Calculated properties

| formula | symmetry | method | density [g/cm³] | cohesive energy [eV/atom] |
|---|---|---|---|---|
| BaMn2Sb2 | I4/mmm, #139 | DFT (r2SCAN) | 5.79 | 3.47 |